Relaxed structures from a DFT study of Mo on Si's site at the threading edge (a-type) dislocation in SiC (P63mc)

They can include metastable forms and reference structures, such as a clean host or a free molecule. Learned potentials proposed many of the starting structures, and made any amorphous part.

The defect in the perfect supercell (C240MoSi239, charge +1, net moment 1 μB), relaxed in r2SCAN:
480
Lattice="15.3883 -15.992 0 15.3883 15.992 0 0 0 10.0766" pbc="T T T"
Si 13.831 -13.269 0.007
Si 16.945 -13.271 0.006
Si 6.161 -5.334 -0.001
Si 24.616 -5.334 -0.001
Si 4.63 -2.673 0
Si 26.147 -2.673 0
Si 3.119 -0.007 0.006
Si 6.171 -0.002 -0.001
Si 24.606 -0.002 0
Si 27.657 -0.007 0.006
Si 12.31 5.327 -0.001
Si 15.388 5.326 -0.001
Si 18.466 5.327 -0.001
Si 10.768 7.988 0
Si 13.848 7.987 0
Si 16.929 7.987 0
Si 20.009 7.988 0
Si 12.298 10.641 0.003
Si 15.389 10.644 0.003
Si 18.479 10.641 0.003
Si 13.809 13.279 0.012
Si 16.969 13.278 0.012
C 13.848 -13.322 1.889
C 16.929 -13.322 1.888
C 12.309 -10.656 1.886
C 15.388 -10.656 1.885
C 18.467 -10.656 1.886
C 7.695 -7.996 1.887
C 10.771 -7.993 1.887
C 13.849 -7.992 1.886
C 16.927 -7.992 1.886
C 20.005 -7.993 1.887
C 6.157 -5.333 1.888
C 9.234 -5.33 1.887
C 12.311 -5.328 1.887
C 15.388 -5.328 1.887
C 18.466 -5.328 1.887
C 21.543 -5.33 1.887
C 24.619 -5.333 1.888
C 4.62 -2.669 1.888
C 7.696 -2.666 1.887
C 10.773 -2.665 1.887
C 13.85 -2.664 1.887
C 16.927 -2.664 1.887
C 20.004 -2.665 1.887
C 23.08 -2.666 1.887
C 26.157 -2.669 1.888
C 3.083 0 1.888
C 6.16 0 1.886
C 9.235 0 1.887
C 12.311 0 1.887
C 15.388 0 1.887
C 18.465 0 1.887
C 21.541 0 1.887
C 24.616 0 1.887
C 27.693 0 1.888
C 4.618 2.667 1.885
C 7.695 2.665 1.886
C 10.772 2.665 1.887
C 13.85 2.665 1.887
C 16.927 2.665 1.887
C 20.005 2.665 1.887
C 23.082 2.665 1.887
C 26.159 2.667 1.885
C 6.155 5.332 1.886
C 9.232 5.329 1.887
C 12.31 5.329 1.888
C 15.388 5.329 1.888
C 18.466 5.329 1.888
C 21.544 5.329 1.887
C 24.621 5.332 1.887
C 7.693 7.995 1.887
C 10.77 7.992 1.888
C 13.849 7.992 1.889
C 16.928 7.992 1.889
C 20.007 7.992 1.888
C 12.306 10.653 1.89
C 15.388 10.656 1.89
C 18.47 10.654 1.89
C 13.842 13.315 1.895
C 16.934 13.316 1.895
C 15.386 15.965 1.944
Si 15.388 -14.195 2.522
Si 13.847 -11.535 2.52
Si 16.929 -11.535 2.519
Si 9.233 -8.882 2.518
Si 12.31 -8.877 2.518
Si 15.388 -8.875 2.518
Si 18.467 -8.877 2.518
Si 21.543 -8.883 2.518
Si 7.697 -6.22 2.519
Si 10.773 -6.216 2.518
Si 13.85 -6.214 2.518
Si 16.927 -6.214 2.518
Si 20.004 -6.216 2.518
Si 23.079 -6.221 2.519
Si 6.163 -3.558 2.519
Si 9.237 -3.554 2.518
Si 12.312 -3.552 2.518
Si 15.388 -3.551 2.518
Si 18.465 -3.552 2.518
Si 21.54 -3.554 2.519
Si 24.614 -3.558 2.519
Si 1.567 -0.906 2.535
Si 4.631 -0.893 2.519
Si 7.701 -0.89 2.519
Si 10.775 -0.888 2.518
Si 13.85 -0.888 2.518
Si 16.926 -0.887 2.518
Si 20.002 -0.888 2.518
Si 23.075 -0.89 2.519
Si 26.145 -0.893 2.519
Si 29.208 -0.907 2.537
Si 3.085 1.781 2.518
Si 6.16 1.778 2.518
Si 9.235 1.777 2.518
Si 12.312 1.776 2.518
Si 15.388 1.776 2.519
Si 18.465 1.776 2.518
Si 21.541 1.777 2.518
Si 24.616 1.778 2.518
Si 27.691 1.781 2.518
Si 4.619 4.447 2.517
Si 7.695 4.442 2.518
Si 10.772 4.441 2.519
Si 13.849 4.44 2.519
Si 16.927 4.44 2.519
Si 20.005 4.441 2.519
Si 23.082 4.443 2.518
Si 26.158 4.447 2.518
Si 9.231 7.105 2.519
Si 12.309 7.103 2.52
Si 15.388 7.103 2.52
Si 18.468 7.103 2.52
Si 21.546 7.105 2.519
Si 10.766 9.765 2.521
Si 13.847 9.765 2.521
Si 16.93 9.765 2.521
Si 20.011 9.766 2.521
Si 12.298 12.424 2.524
Si 15.388 12.426 2.523
Si 18.479 12.425 2.525
C 15.388 -14.217 4.416
C 13.849 -11.544 4.41
C 16.927 -11.544 4.41
C 9.234 -8.884 4.413
C 12.311 -8.881 4.412
C 15.388 -8.88 4.412
C 18.466 -8.881 4.412
C 21.543 -8.884 4.412
C 7.696 -6.22 4.413
C 10.773 -6.217 4.412
C 13.85 -6.216 4.412
C 16.927 -6.216 4.412
C 20.004 -6.217 4.412
C 23.081 -6.22 4.413
C 6.158 -3.556 4.413
C 9.234 -3.554 4.413
C 12.311 -3.552 4.412
C 15.388 -3.552 4.412
C 18.465 -3.552 4.412
C 21.542 -3.554 4.413
C 24.618 -3.556 4.414
C 1.544 -0.896 4.426
C 4.622 -0.892 4.41
C 7.697 -0.889 4.412
C 10.773 -0.888 4.413
C 13.85 -0.888 4.413
C 16.927 -0.888 4.413
C 20.003 -0.888 4.413
C 23.08 -0.889 4.413
C 26.154 -0.892 4.411
C 29.231 -0.896 4.427
C 3.079 1.776 4.41
C 6.156 1.776 4.412
C 9.233 1.777 4.412
C 12.311 1.777 4.413
C 15.388 1.777 4.413
C 18.466 1.777 4.413
C 21.543 1.777 4.413
C 24.621 1.777 4.412
C 27.697 1.776 4.41
C 4.616 4.443 4.412
C 7.693 4.442 4.412
C 10.771 4.441 4.413
C 13.849 4.441 4.413
C 16.927 4.441 4.413
C 20.005 4.441 4.413
C 23.083 4.442 4.413
C 26.161 4.443 4.412
C 9.231 7.106 4.413
C 12.309 7.106 4.414
C 15.388 7.106 4.414
C 18.467 7.106 4.414
C 21.545 7.106 4.413
C 10.769 9.769 4.415
C 13.848 9.77 4.415
C 16.928 9.77 4.415
C 20.008 9.769 4.415
C 12.306 12.432 4.417
C 15.388 12.434 4.416
C 18.471 12.432 4.417
Si 13.843 -13.317 5.027
Si 16.933 -13.317 5.027
Si 12.307 -10.654 5.035
Si 15.388 -10.653 5.035
Si 18.469 -10.654 5.035
Si 7.695 -7.997 5.037
Si 10.771 -7.992 5.036
Si 13.849 -7.99 5.036
Si 16.928 -7.99 5.036
Si 20.006 -7.992 5.036
Si 6.159 -5.334 5.038
Si 9.235 -5.33 5.037
Si 12.311 -5.328 5.037
Si 15.388 -5.327 5.036
Si 18.465 -5.328 5.036
Si 21.542 -5.33 5.037
Si 24.618 -5.334 5.038
Si 4.623 -2.67 5.037
Si 7.698 -2.666 5.037
Si 10.774 -2.664 5.037
Si 13.85 -2.664 5.037
Si 16.927 -2.664 5.037
Si 20.003 -2.664 5.037
Si 23.078 -2.666 5.037
Si 26.153 -2.67 5.037
Si 3.091 -0.002 5.031
Si 6.163 0 5.035
Si 9.237 0 5.036
Si 12.312 0 5.037
Si 15.388 0 5.037
Si 18.464 0 5.037
Si 21.54 0 5.037
Si 24.614 0 5.035
Si 27.685 -0.002 5.032
Si 4.622 2.668 5.035
Si 7.697 2.666 5.036
Si 10.773 2.665 5.037
Si 13.85 2.664 5.037
Si 16.927 2.664 5.037
Si 20.003 2.665 5.037
Si 23.079 2.666 5.036
Si 26.155 2.669 5.035
Si 6.157 5.333 5.036
Si 9.233 5.329 5.037
Si 12.311 5.328 5.037
Si 15.388 5.327 5.037
Si 18.466 5.328 5.037
Si 21.543 5.329 5.037
Si 24.619 5.333 5.036
Si 7.693 7.995 5.037
Si 10.77 7.991 5.038
Si 13.849 7.99 5.038
Si 16.928 7.99 5.038
Si 20.007 7.991 5.038
Si 12.307 10.652 5.039
Si 15.388 10.652 5.039
Si 18.47 10.652 5.039
Si 13.843 13.313 5.037
Si 16.933 13.313 5.037
Si 15.388 15.986 5.036
C 13.847 -13.314 6.915
C 16.93 -13.313 6.913
C 12.309 -10.655 6.923
C 15.388 -10.656 6.923
C 18.467 -10.655 6.923
C 7.695 -7.996 6.926
C 10.771 -7.992 6.925
C 13.849 -7.992 6.924
C 16.927 -7.992 6.924
C 20.005 -7.993 6.924
C 6.157 -5.332 6.926
C 9.234 -5.33 6.925
C 12.311 -5.328 6.925
C 15.388 -5.328 6.925
C 18.466 -5.328 6.925
C 21.543 -5.33 6.925
C 24.619 -5.332 6.926
C 4.619 -2.668 6.926
C 7.696 -2.666 6.925
C 10.773 -2.665 6.925
C 13.85 -2.664 6.925
C 16.927 -2.664 6.925
C 20.004 -2.665 6.925
C 23.081 -2.666 6.925
C 26.157 -2.668 6.926
C 3.09 -0.004 6.916
C 6.16 -0.001 6.924
C 9.235 0 6.925
C 12.311 0 6.925
C 15.388 0 6.925
C 18.465 0 6.925
C 21.542 0 6.925
C 24.617 -0.001 6.924
C 27.687 -0.004 6.917
C 4.618 2.667 6.925
C 7.695 2.665 6.925
C 10.772 2.665 6.925
C 13.85 2.664 6.926
C 16.927 2.664 6.926
C 20.005 2.665 6.925
C 23.082 2.665 6.925
C 26.159 2.667 6.925
C 6.156 5.332 6.925
C 9.232 5.329 6.925
C 12.31 5.329 6.926
C 15.388 5.329 6.926
C 18.466 5.329 6.926
C 21.544 5.33 6.925
C 24.621 5.332 6.925
C 7.693 7.996 6.925
C 10.77 7.993 6.926
C 13.849 7.993 6.927
C 16.928 7.993 6.927
C 20.007 7.993 6.926
C 12.307 10.655 6.927
C 15.388 10.657 6.929
C 18.469 10.655 6.927
C 13.843 13.317 6.928
C 16.933 13.317 6.928
C 0 -0.001 6.956
Si 15.388 -12.427 7.55
Si 1.572 0.908 7.515
Si 29.205 0.907 7.516
Si 15.388 14.182 7.529
Si 12.302 -12.425 7.552
Si 18.474 -12.426 7.551
Si 10.768 -9.766 7.555
Si 13.848 -9.764 7.554
Si 16.929 -9.764 7.554
Si 20.009 -9.766 7.555
Si 9.232 -7.105 7.556
Si 12.31 -7.103 7.556
Si 15.388 -7.102 7.556
Si 18.467 -7.103 7.556
Si 21.544 -7.105 7.556
Si 4.62 -4.448 7.557
Si 7.697 -4.443 7.557
Si 10.773 -4.44 7.556
Si 13.85 -4.439 7.556
Si 16.927 -4.439 7.556
Si 20.004 -4.44 7.556
Si 23.08 -4.443 7.557
Si 26.156 -4.448 7.557
Si 3.086 -1.781 7.553
Si 6.161 -1.778 7.556
Si 9.236 -1.777 7.556
Si 12.312 -1.776 7.556
Si 15.388 -1.776 7.556
Si 18.465 -1.776 7.556
Si 21.54 -1.777 7.556
Si 24.615 -1.778 7.556
Si 27.691 -1.781 7.553
Si 4.629 0.891 7.552
Si 7.7 0.889 7.555
Si 10.775 0.888 7.556
Si 13.85 0.888 7.557
Si 16.926 0.888 7.557
Si 20.002 0.888 7.556
Si 23.076 0.889 7.556
Si 26.148 0.891 7.553
Si 6.16 3.557 7.555
Si 9.235 3.553 7.556
Si 12.312 3.552 7.557
Si 15.388 3.551 7.557
Si 18.465 3.552 7.557
Si 21.541 3.553 7.556
Si 24.616 3.557 7.556
Si 7.696 6.22 7.556
Si 10.772 6.215 7.557
Si 13.849 6.214 7.558
Si 16.927 6.214 7.558
Si 20.005 6.215 7.557
Si 23.081 6.22 7.556
Si 9.232 8.882 7.557
Si 12.308 8.876 7.558
Si 15.388 8.875 7.558
Si 18.469 8.876 7.558
Si 21.545 8.882 7.557
Si 13.845 11.533 7.559
Si 16.932 11.533 7.559
C 12.296 -12.413 9.448
C 15.389 -12.425 9.448
C 18.48 -12.414 9.447
C 10.766 -9.764 9.45
C 13.847 -9.765 9.45
C 16.929 -9.765 9.449
C 20.01 -9.764 9.45
C 4.632 0.892 9.449
C 7.699 0.889 9.45
C 26.145 0.893 9.449
C 1.631 0.965 9.402
C 29.145 0.968 9.406
C 6.159 3.556 9.45
C 24.618 3.557 9.45
C 15.39 14.078 9.44
C 9.231 -7.104 9.451
C 12.309 -7.104 9.45
C 15.388 -7.103 9.45
C 18.467 -7.104 9.45
C 21.545 -7.105 9.451
C 4.619 -4.446 9.452
C 7.695 -4.442 9.451
C 10.772 -4.441 9.451
C 13.849 -4.44 9.451
C 16.927 -4.44 9.451
C 20.005 -4.441 9.451
C 23.082 -4.442 9.451
C 26.158 -4.446 9.452
C 3.082 -1.778 9.45
C 6.159 -1.777 9.451
C 9.235 -1.776 9.451
C 12.311 -1.776 9.451
C 15.388 -1.776 9.451
C 18.465 -1.776 9.451
C 21.542 -1.776 9.451
C 24.618 -1.777 9.451
C 27.696 -1.778 9.45
C 10.774 0.888 9.451
C 13.85 0.888 9.451
C 16.927 0.888 9.451
C 20.003 0.888 9.451
C 23.077 0.889 9.45
C 9.234 3.553 9.451
C 12.311 3.552 9.451
C 15.388 3.552 9.451
C 18.466 3.552 9.451
C 21.543 3.553 9.451
C 7.695 6.22 9.451
C 10.771 6.215 9.451
C 13.849 6.215 9.452
C 16.927 6.215 9.452
C 20.006 6.215 9.451
C 23.081 6.22 9.451
C 9.233 8.883 9.452
C 12.307 8.873 9.452
C 15.388 8.876 9.453
C 18.47 8.873 9.452
C 21.544 8.883 9.452
C 13.839 11.522 9.454
C 16.939 11.521 9.454
Mo 15.387 15.98 10.004
Si 12.303 -10.64 10.075
Si 15.388 -10.641 10.073
Si 18.474 -10.64 10.074
Si 7.695 -7.996 10.075
Si 10.77 -7.988 10.075
Si 13.849 -7.986 10.074
Si 16.928 -7.986 10.074
Si 20.007 -7.988 10.075
Si 9.235 -5.329 10.075
Si 12.311 -5.326 10.075
Si 15.388 -5.326 10.075
Si 18.465 -5.327 10.075
Si 21.542 -5.329 10.075
Si 7.7 -2.667 10.075
Si 10.774 -2.664 10.075
Si 13.85 -2.663 10.075
Si 16.926 -2.663 10.075
Si 20.002 -2.664 10.075
Si 23.076 -2.667 10.075
Si 9.239 0 10.075
Si 12.313 0 10.075
Si 15.388 0 10.075
Si 18.464 0 10.075
Si 21.538 0 10.075
Si 4.625 2.674 10.074
Si 7.699 2.666 10.075
Si 10.774 2.664 10.075
Si 13.85 2.664 10.075
Si 16.927 2.664 10.075
Si 20.003 2.664 10.075
Si 23.078 2.666 10.075
Si 26.151 2.674 10.075
Si 6.158 5.335 10.074
Si 9.233 5.329 10.075
Si 21.544 5.329 10.075
Si 24.618 5.335 10.075
Si 7.693 7.996 10.075

The defect in the perfect supercell (C240MoSi239, charge +1, net moment 1 μB), relaxed in r2SCAN:
480
Lattice="15.3883 -15.992 0 15.3883 15.992 0 0 0 10.0766" pbc="T T T"
Si 13.841 -13.319 0.002
Si 16.928 -13.277 0.021
Si 12.306 -10.656 0
Si 15.384 -10.643 0.002
Si 18.471 -10.642 0.002
Si 7.695 -7.998 -0.001
Si 10.771 -7.994 -0.001
Si 13.847 -7.987 0
Si 16.927 -7.986 0
Si 20.007 -7.987 0
Si 6.159 -5.337 -0.001
Si 12.31 -5.327 -0.001
Si 15.388 -5.325 -0.001
Si 18.466 -5.325 -0.001
Si 21.544 -5.327 -0.001
Si 4.626 -2.676 0
Si 3.114 -0.01 0.018
Si 30.742 -0.011 0.018
Si 4.625 2.673 0.001
Si 7.7 2.667 -0.001
Si 26.155 2.666 -0.001
Si 6.16 5.336 0
Si 9.235 5.331 -0.001
Si 18.466 5.328 -0.001
Si 24.619 5.331 -0.001
Si 7.695 7.998 -0.001
Si 16.927 7.991 -0.001
Si 20.006 7.992 -0.001
Si 15.387 10.654 -0.001
Si 18.468 10.654 -0.001
Si 13.841 13.316 0
Si 16.927 13.317 0.002
C 13.847 -13.325 1.887
C 16.927 -13.318 1.898
C 12.31 -10.66 1.888
C 15.386 -10.655 1.89
C 18.468 -10.655 1.889
C 7.695 -7.998 1.887
C 10.772 -7.995 1.888
C 13.848 -7.992 1.888
C 16.927 -7.992 1.888
C 20.006 -7.992 1.888
C 6.157 -5.335 1.887
C 9.234 -5.332 1.887
C 12.31 -5.329 1.888
C 15.388 -5.328 1.888
C 18.466 -5.328 1.888
C 21.544 -5.329 1.888
C 24.621 -5.331 1.887
C 4.62 -2.672 1.886
C 7.696 -2.667 1.887
C 10.773 -2.665 1.887
C 13.85 -2.664 1.887
C 16.927 -2.664 1.887
C 20.005 -2.664 1.887
C 23.082 -2.665 1.887
C 26.158 -2.667 1.887
C 3.086 -0.005 1.898
C 6.16 -0.001 1.885
C 9.235 0 1.887
C 12.312 0 1.887
C 15.389 0.001 1.887
C 18.466 0.001 1.887
C 21.543 0 1.887
C 24.619 0 1.887
C 27.694 -0.001 1.884
C 30.768 -0.005 1.898
C 4.619 2.667 1.887
C 7.695 2.665 1.887
C 10.772 2.665 1.887
C 13.85 2.665 1.887
C 16.927 2.665 1.887
C 20.005 2.665 1.887
C 23.082 2.665 1.887
C 26.159 2.665 1.888
C 6.156 5.332 1.888
C 9.233 5.33 1.888
C 12.31 5.33 1.887
C 15.388 5.329 1.887
C 18.466 5.329 1.887
C 21.544 5.33 1.887
C 24.621 5.33 1.888
C 7.694 7.997 1.888
C 10.771 7.994 1.887
C 13.849 7.994 1.887
C 16.927 7.994 1.888
C 20.005 7.994 1.887
C 12.309 10.658 1.887
C 15.388 10.658 1.888
C 18.466 10.658 1.888
C 13.847 13.32 1.886
C 16.927 13.322 1.886
Si 15.381 -14.212 2.514
Si 13.846 -11.544 2.519
Si 16.927 -11.531 2.518
Si 9.233 -8.885 2.519
Si 12.31 -8.88 2.519
Si 15.387 -8.874 2.52
Si 18.467 -8.874 2.52
Si 21.545 -8.881 2.519
Si 7.697 -6.222 2.518
Si 10.773 -6.218 2.519
Si 13.849 -6.214 2.519
Si 16.927 -6.212 2.519
Si 20.005 -6.214 2.519
Si 23.081 -6.218 2.519
Si 6.162 -3.561 2.518
Si 9.237 -3.556 2.518
Si 12.312 -3.552 2.519
Si 15.389 -3.55 2.519
Si 18.466 -3.55 2.519
Si 21.542 -3.552 2.518
Si 24.617 -3.556 2.518
Si 1.539 -0.899 2.511
Si 4.632 -0.9 2.513
Si 7.702 -0.892 2.517
Si 10.776 -0.889 2.518
Si 13.851 -0.887 2.519
Si 16.927 -0.887 2.519
Si 20.003 -0.887 2.519
Si 23.079 -0.889 2.518
Si 26.152 -0.891 2.517
Si 29.222 -0.9 2.512
Si 3.085 1.78 2.514
Si 6.161 1.777 2.517
Si 9.237 1.776 2.518
Si 12.312 1.777 2.518
Si 15.389 1.777 2.519
Si 18.465 1.777 2.519
Si 21.542 1.777 2.518
Si 24.617 1.776 2.518
Si 27.693 1.777 2.517
Si 4.62 4.448 2.519
Si 7.697 4.444 2.519
Si 10.773 4.442 2.519
Si 13.85 4.441 2.519
Si 16.927 4.441 2.519
Si 20.004 4.441 2.519
Si 23.081 4.442 2.519
Si 26.158 4.443 2.519
Si 9.233 7.107 2.519
Si 12.31 7.105 2.519
Si 15.388 7.104 2.519
Si 18.466 7.104 2.519
Si 21.544 7.105 2.519
Si 10.769 9.77 2.518
Si 13.847 9.768 2.518
Si 16.927 9.767 2.518
Si 20.007 9.768 2.518
Si 12.304 12.431 2.518
Si 15.386 12.431 2.517
Si 18.469 12.431 2.518
C 15.387 -14.213 4.412
C 13.85 -11.548 4.415
C 16.927 -11.536 4.413
C 9.234 -8.885 4.413
C 12.311 -8.883 4.414
C 15.388 -8.878 4.414
C 18.466 -8.878 4.414
C 21.543 -8.883 4.414
C 7.697 -6.222 4.413
C 10.773 -6.219 4.413
C 13.85 -6.215 4.413
C 16.927 -6.215 4.413
C 20.005 -6.215 4.413
C 23.081 -6.219 4.413
C 6.16 -3.559 4.412
C 9.235 -3.555 4.413
C 12.311 -3.552 4.413
C 15.389 -3.551 4.413
C 18.466 -3.551 4.413
C 21.543 -3.552 4.413
C 24.619 -3.555 4.412
C 1.539 -0.894 4.405
C 4.631 -0.9 4.402
C 7.698 -0.891 4.412
C 10.774 -0.889 4.412
C 13.85 -0.888 4.413
C 16.927 -0.887 4.413
C 20.004 -0.888 4.413
C 23.081 -0.889 4.412
C 26.156 -0.891 4.411
C 29.223 -0.9 4.401
C 3.079 1.779 4.412
C 6.155 1.776 4.413
C 9.233 1.776 4.413
C 12.311 1.777 4.413
C 15.388 1.777 4.413
C 18.466 1.777 4.413
C 21.544 1.777 4.413
C 24.621 1.776 4.413
C 27.699 1.776 4.413
C 4.616 4.444 4.415
C 7.694 4.442 4.413
C 10.771 4.442 4.413
C 13.849 4.441 4.413
C 16.927 4.441 4.413
C 20.005 4.441 4.413
C 23.083 4.442 4.413
C 26.161 4.442 4.413
C 9.232 7.107 4.413
C 12.31 7.106 4.413
C 15.388 7.106 4.413
C 18.466 7.106 4.413
C 21.545 7.106 4.413
C 10.769 9.77 4.412
C 13.848 9.77 4.413
C 16.927 9.77 4.413
C 20.006 9.77 4.413
C 12.306 12.433 4.412
C 15.387 12.435 4.413
C 18.467 12.435 4.413
Si 13.842 -13.322 5.035
Si 16.927 -13.312 5.002
Si 12.306 -10.657 5.037
Si 15.382 -10.648 5.037
Si 18.472 -10.648 5.037
Si 7.695 -7.999 5.037
Si 10.771 -7.994 5.037
Si 13.847 -7.989 5.037
Si 16.927 -7.987 5.038
Si 20.008 -7.989 5.037
Si 6.159 -5.338 5.036
Si 9.235 -5.332 5.037
Si 12.31 -5.328 5.037
Si 15.388 -5.326 5.037
Si 18.466 -5.326 5.037
Si 21.544 -5.328 5.037
Si 24.62 -5.332 5.037
Si 4.623 -2.679 5.033
Si 7.699 -2.669 5.036
Si 10.774 -2.665 5.037
Si 13.85 -2.663 5.037
Si 16.927 -2.663 5.037
Si 20.004 -2.663 5.037
Si 23.08 -2.665 5.037
Si 26.155 -2.669 5.036
Si 3.094 -0.011 4.988
Si 6.166 -0.003 5.031
Si 9.238 -0.001 5.036
Si 12.313 0 5.037
Si 15.389 0.001 5.037
Si 18.465 0.001 5.037
Si 21.541 0.001 5.037
Si 24.616 0 5.036
Si 27.689 -0.003 5.031
Si 30.76 -0.012 4.987
Si 4.624 2.67 5.034
Si 7.699 2.666 5.036
Si 10.774 2.665 5.037
Si 13.851 2.665 5.037
Si 16.927 2.665 5.037
Si 20.004 2.665 5.037
Si 23.08 2.665 5.037
Si 26.155 2.666 5.036
Si 6.159 5.335 5.037
Si 9.235 5.331 5.037
Si 12.311 5.329 5.037
Si 15.389 5.328 5.037
Si 18.466 5.328 5.037
Si 21.543 5.329 5.037
Si 24.619 5.331 5.037
Si 7.695 7.998 5.037
Si 10.771 7.993 5.037
Si 13.849 7.992 5.037
Si 16.927 7.991 5.037
Si 20.005 7.991 5.037
Si 12.307 10.654 5.036
Si 15.387 10.653 5.036
Si 18.467 10.653 5.036
Si 13.843 13.314 5.033
Si 16.927 13.315 5.034
C 13.846 -13.325 6.927
C 16.926 -13.214 6.913
C 12.309 -10.658 6.926
C 15.379 -10.635 6.926
C 18.474 -10.636 6.926
C 7.696 -7.999 6.926
C 10.772 -7.995 6.926
C 13.846 -7.986 6.926
C 16.927 -7.987 6.926
C 20.008 -7.986 6.926
C 6.16 -5.339 6.925
C 9.234 -5.332 6.925
C 12.31 -5.327 6.926
C 15.388 -5.326 6.926
C 18.466 -5.326 6.926
C 21.544 -5.327 6.926
C 24.62 -5.332 6.925
C 4.63 -2.687 6.924
C 7.698 -2.668 6.925
C 10.773 -2.665 6.925
C 13.85 -2.664 6.926
C 16.927 -2.663 6.926
C 20.005 -2.664 6.926
C 23.081 -2.665 6.925
C 26.157 -2.668 6.924
C 3.151 -0.066 6.882
C 30.704 -0.065 6.88
C 6.167 -0.005 6.922
C 9.237 -0.001 6.924
C 12.312 0 6.925
C 15.389 0.001 6.926
C 18.466 0.001 6.926
C 21.542 0 6.925
C 24.618 -0.001 6.924
C 27.688 -0.005 6.922
C 4.619 2.667 6.926
C 7.696 2.665 6.925
C 10.773 2.665 6.925
C 13.85 2.665 6.926
C 16.927 2.665 6.926
C 20.005 2.665 6.926
C 23.081 2.665 6.925
C 26.157 2.665 6.925
C 6.157 5.334 6.926
C 9.233 5.33 6.926
C 12.31 5.329 6.926
C 15.388 5.329 6.926
C 18.466 5.329 6.926
C 21.544 5.329 6.926
C 24.621 5.33 6.926
C 7.694 7.997 6.926
C 10.77 7.993 6.925
C 13.848 7.992 6.926
C 16.927 7.992 6.926
C 20.006 7.992 6.926
C 12.306 10.653 6.925
C 15.387 10.654 6.925
C 18.468 10.654 6.925
C 13.837 13.306 6.923
C 16.927 13.314 6.928
Si 12.298 -12.431 7.558
Si 15.353 -12.393 7.565
Si 18.5 -12.394 7.564
Si 10.767 -9.77 7.558
Si 13.838 -9.754 7.559
Si 16.927 -9.756 7.56
Si 20.016 -9.755 7.559
Si 9.232 -7.108 7.557
Si 12.307 -7.1 7.558
Si 15.386 -7.099 7.558
Si 18.468 -7.099 7.558
Si 21.547 -7.101 7.557
Si 4.624 -4.462 7.557
Si 7.697 -4.447 7.557
Si 10.772 -4.441 7.557
Si 13.849 -4.438 7.557
Si 16.927 -4.438 7.557
Si 20.005 -4.438 7.557
Si 23.082 -4.441 7.557
Si 26.157 -4.447 7.556
Si 3.095 -1.829 7.566
Si 6.164 -1.786 7.557
Si 9.237 -1.778 7.556
Si 12.312 -1.776 7.557
Si 15.389 -1.775 7.557
Si 18.466 -1.775 7.557
Si 21.542 -1.776 7.557
Si 24.617 -1.778 7.556
Si 27.691 -1.786 7.557
Mo 1.54 0.892 7.554
Si 4.654 0.895 7.56
Si 7.707 0.89 7.557
Si 10.777 0.889 7.557
Si 13.851 0.889 7.557
Si 16.927 0.889 7.557
Si 20.003 0.889 7.557
Si 23.078 0.889 7.557
Si 26.147 0.89 7.557
Si 29.201 0.895 7.561
Si 6.168 3.56 7.558
Si 9.238 3.555 7.557
Si 12.313 3.553 7.557
Si 15.389 3.552 7.557
Si 18.465 3.552 7.557
Si 21.541 3.553 7.557
Si 24.616 3.555 7.557
Si 7.699 6.222 7.557
Si 10.773 6.217 7.557
Si 13.85 6.215 7.557
Si 16.927 6.214 7.557
Si 20.005 6.215 7.557
Si 23.081 6.217 7.557
Si 9.234 8.884 7.557
Si 12.309 8.877 7.557
Si 15.388 8.875 7.557
Si 18.467 8.875 7.557
Si 21.546 8.877 7.557
Si 13.842 11.53 7.557
Si 16.927 11.531 7.557
Si 15.371 14.164 7.566
C 4.624 0.89 9.45
C 7.699 0.889 9.45
C 26.156 0.889 9.45
C 29.231 0.89 9.45
C 12.308 -12.436 9.452
C 15.383 -12.426 9.456
C 18.472 -12.426 9.455
C 10.77 -9.772 9.452
C 13.845 -9.766 9.453
C 16.927 -9.767 9.453
C 20.009 -9.766 9.453
C 9.232 -7.108 9.451
C 12.309 -7.104 9.452
C 15.387 -7.104 9.452
C 18.467 -7.104 9.452
C 21.546 -7.104 9.452
C 4.618 -4.448 9.451
C 7.695 -4.444 9.451
C 10.771 -4.441 9.451
C 13.849 -4.44 9.451
C 16.927 -4.44 9.452
C 20.005 -4.44 9.451
C 23.083 -4.441 9.451
C 26.16 -4.444 9.451
C 3.081 -1.78 9.456
C 6.157 -1.779 9.451
C 9.234 -1.777 9.451
C 12.311 -1.776 9.451
C 15.388 -1.776 9.451
C 18.466 -1.776 9.451
C 21.543 -1.776 9.451
C 24.62 -1.777 9.451
C 27.697 -1.779 9.45
C 1.539 0.897 9.545
C 10.774 0.889 9.451
C 13.85 0.888 9.451
C 16.927 0.888 9.451
C 20.004 0.888 9.451
C 23.081 0.889 9.451
C 6.158 3.556 9.451
C 9.234 3.554 9.451
C 12.311 3.553 9.451
C 15.388 3.553 9.451
C 18.466 3.553 9.451
C 21.543 3.553 9.451
C 24.62 3.554 9.451
C 7.696 6.22 9.452
C 10.772 6.218 9.451
C 13.85 6.217 9.451
C 16.927 6.217 9.451
C 20.005 6.217 9.451
C 23.082 6.218 9.451
C 9.234 8.884 9.451
C 12.31 8.881 9.451
C 15.388 8.881 9.451
C 18.466 8.881 9.451
C 21.544 8.881 9.451
C 13.848 11.544 9.45
C 16.927 11.546 9.451
C 15.386 14.213 9.455
Si 9.235 -5.332 10.075
Si 24.619 -5.332 10.075
Si 7.7 -2.669 10.075
Si 10.774 -2.665 10.075
Si 13.85 -2.663 10.075
Si 16.927 -2.663 10.075
Si 20.004 -2.663 10.075
Si 23.08 -2.665 10.075
Si 26.155 -2.669 10.075
Si 6.17 -0.004 10.075
Si 9.239 -0.001 10.075
Si 12.313 0 10.075
Si 15.389 0.001 10.075
Si 18.465 0.001 10.075
Si 21.541 0 10.075
Si 24.615 -0.001 10.075
Si 27.685 -0.004 10.075
Si 10.775 2.665 10.075
Si 13.851 2.665 10.075
Si 16.927 2.664 10.075
Si 20.004 2.665 10.075
Si 23.08 2.665 10.075
Si 12.311 5.329 10.075
Si 15.388 5.328 10.075
Si 21.543 5.329 10.075
Si 10.771 7.994 10.075
Si 13.849 7.992 10.075
Si 12.307 10.656 10.075
